First-principles data

Ta2GeO6 in Cc, Sn dopant on a Ge site, 1 in 4; DD-r2SCANH; calculated widest gap near the Fermi level: 3.789 eV; calculated gap between filled and empty levels: 3.789 eV
nickel phosphorus triselenide (NiPSe3) in R-3, 2D slab, 1 layer; rev-vdW-DF2 (remark: not the ground state); cleavage energy: 0.33 J/m²
Ga3B2P3Sb2 in R3m; vdW-DF2 (remark: doubtful: it includes the strain energy of another functional's geometry); formation energy: 0.11 eV per atom
(110)-oriented Ni3Cu surface in P4/mmm, 7.0 Å film; r2SCAN+rVV10; density of states within about 0.2 eV of the Fermi level: 1.129 states/eV per atom; spin polarisation near the Fermi level: -73.93 %; largest spin moment on one atom: 0.874 μB
H-phase Ti2AlN, Na dopant on a Ti site, 1 in 16; r2SCAN; lattice constant a: 2.995 Å; lattice constant c: 13.67 Å; mean distance from the doped site to its 3 nearest neighbours: 2.276 Å; change in volume per atom: 1.596 %
(010)-oriented Al5P4As surface in Cm, 7.8 Å film; PBEsol; electron affinity: 4.46 eV
Hf3TaNb2C6 in C2/m; PET-MAD-S 1.6 (machine-learned potential); volume: 11.7 Å³ per atom
(101)-oriented Nb4VGa3 surface in I4/mcm, 6.7 Å film; r2SCAN; density of states within about 0.2 eV of the Fermi level: 0.763 states/eV per atom